Formula; Space group; System; Theory; Remark; Result
3C-SiC:Se (F-43m, [Se] = 1.5×10²¹ cm⁻³, 3.12% of C sites); -; periodic neutral impurities, r2SCAN lattice of the undoped host, spin-orbit coupling neglected; HSE06 on r2SCAN geometries; not checked against measurements; "number of free electrons per dopant atom 2; calculated undoped band-gap energy E_g0 2.223 eV"
the gas-phase ligand exchange RuOF4 + SiH2Cl2 → RuH(O)F3 + SiHCl2F; -; -; PW6B95-D3(BJ)//ωB97X-D3(BJ); "not checked against measurements; a species has a lower, rearranged form"; ΔH_r(T = 298 K) -177.7 kJ mol⁻¹
m-ZrO2 (-111) slab in vacuum (P21/c, 6 cation layers); -; bare slab, 1 Ba_Zr + 1 V_O per 44 Å² cell, Ba in the topmost cation layer; r2SCAN+rVV10; not checked against measurements; "mean effective co-ordination number of barium 5.0; average nearest-neighbor bond length of Ba 2.583 Å; mean net atomic charge of Ba from Bader analysis 1.61 e; shortest Ba–vacancy distance d(Ba–V_O) 1.78 Å; mean bond-vector change far from the dopant atoms 0.00 Å"
reaction Al(N(CH3)2)2(acac)* → Al(N(CH3)2)2* + acac* on Al-terminated Ni2Al3(10-11); -; acac: acetylacetonate; RPBE//rev-vdW-DF2; this method puts whole depositions too far uphill; surface reaction energy ΔE, each adsorbate in its own cell 0.09 eV
distorted, bare (100) slab of cubic TaN; -; "Cl atom (in Cl4MoO; bonded to Mo) of reacted MoOCl4 (split into Cl4Mo (on N and Ta) and O (on Ta)), at a coverage of 0.65/nm²"; r2SCAN ΔSCF on r2SCAN+rVV10 geometries; "its lab check passed, but had no case like this; the thin slab distorts; the surface is metastable, as it has a lower form; the slab is probably too thin, so it may be 0.4 eV off; other products may be lower"; Cl 2p3/2 binding energy (referenced to the Fermi level, calibrated to one measured line) 197.25 eV
the reaction Ru(CH2CHCH2)2(cod)* + O* → Ru(CH2CHCH2)2* + cyclo[CH(O)CH2CH2CHCHCH2CH2CH]* on Ru(0001) precovered with 7.5 O per nm²; -; 1.59 nm² cell, cod: 1,5-cyclooctadiene; optB88-vdW//rev-vdW-DF2; "the same calculation in rev-vdW-DF2 missed its lab check on clean surfaces' barriers; only an estimate, as no saddle converged; the clean surface's cell may differ in width; the clean surface's value is doubtful"; transition-state destabilization relative to the clean surface, both energies referenced to the gas (positive = less stable) 2.35 eV
Cl transfer from adsorbed SiCl2OCH(CH3)2 to the Si/Ti-terminated C54-TiSi2(131) surface (unit cell with a < b < c) to give SiClOCH(CH3)2* and Cl*; -; -; optB88-vdW//rev-vdW-DF2; the same calculation in rev-vdW-DF2 missed its lab check; E_TS − E_IS, with the adsorbed reactant as initial state 0.01 eV
tetragonal BTO; P4mm; Ge_Ti center; HSE06; the perfect host is probably unstable at 0 K; full width at half maximum of the emission band at 300 K for electron capture at charge +1 0.74 eV
isolated W adatom at a close-packed step edge of Nb(110); -; -; transition-state theory on RPBE with PBEsol's prefactor; "the same calculation in r2SCAN+rVV10 missed its lab check on barriers; the adatom is metastable, as it's lower once it enters or rearranges the surface; the slab's magnetism may be an artefact; the prefactor is assumed, and may be tenfold off"; "push-out rate per path for descending the step at 25 °C 1.5e+09 s⁻¹; push-out rate per path for descending the step at 100 °C 6.1e+09 s⁻¹; push-out rate per path for descending the step at 250 °C 2.9e+10 s⁻¹; push-out rate per path for descending the step at 400 °C 6.8e+10 s⁻¹"
AlAs (F-43m) with Zn on 6.25% of the Al sites (1.4×10²¹ cm⁻³); -; periodic array of neutral dopants, at the undoped r2SCAN lattice, no spin-orbit coupling; LAK on r2SCAN geometries; the same calculation in HSE06 missed its lab check; calculated doped-minus-undoped band gap difference using the host-like band edges -0.069 eV
silicon carbide; P6_3mc; O on Si's site at the double Shockley stacking fault (6,2) on (0001), 4H polytype, Zhdanov symbol read towards the Si-terminated face, charge state q = 0; r2SCAN (VASP); -; relaxation volume at a bulk-like site far from the fault plane -0.1 Å3
rutile germania; -; Pt_i center; DD-RSH-CAM; "a further charge may be stable; a lower state may be missing; this method missed its lab check"; "highest stable charge state 4 e; lower end of the stable charge-state range 0.00 e"